formula & case & method & remark & result \\
\hline
(100) face of silicon in the 2×1 reconstruction, with each dimer passivated by one NH$_2$ and one H and NH$_2$ confined to one side of the row & etch step (*Si)2(*SiH)Si(NH2) + H2O(g) → (*Si)2(*SiH)Si(OH) + NH3(g) (H2O replacing NH2), simulation cell of 1.18 nm² & transition-state theory on HSE06-D3(BJ)//r2SCAN+rVV10 with a ωB97M-V cluster correction & r2SCAN+rVV10 missed its lab check on barriers & log10 of the elementary-step rate per free surface site in s⁻¹ from the gas at p = 1 Torr and T = 25 °C -6.5; log10 of the elementary-step rate per free surface site in s⁻¹ from the gas at p = 1 Torr and T = 250 °C -3.2; log10 of the elementary-step rate per free surface site in s⁻¹ from the gas at p = 1 Torr and T = 600 °C -1.4; log10 of the rate constant in s⁻¹ for passage from the adsorbed state through the TS at 25 °C -3.8; log10 of the rate constant in s⁻¹ for passage from the adsorbed state through the TS at 250 °C 2.6; log10 of the rate constant in s⁻¹ for passage from the adsorbed state through the TS at 600 °C 5.9 \\
amorphous SiO$_2$ with 4.1 × 10¹⁴ F atoms/cm² & etch step (*O)2SiF2 + H(g) → (*O)SiHF2 + *O• (H• breaking the Si-O back bond, from the Si side), initial bonds (Å) of one Si at the site: F 1.56, F 1.58, O 1.60, O 1.61, bond broken: 1.60 Å, cell area: 1.45 nm² & transition-state theory on HSE06-D3(BJ)//r2SCAN+rVV10 & this method missed its lab check on barriers; a lower path may exist; one patch of a glass that a learned potential made; one site of one small amorphous model; semilocal DFT tends to lower or remove radicals' barriers; the surface is metastable, as it has a lower form & log10 of the elementary-step rate per free surface site in s⁻¹ from the gas at p = 1 Torr and T = 25 °C -40.0; log10 of the elementary-step rate per free surface site in s⁻¹ from the gas at p = 1 Torr and T = 250 °C -20.5; log10 of the elementary-step rate per free surface site in s⁻¹ from the gas at p = 1 Torr and T = 600 °C -10.2 \\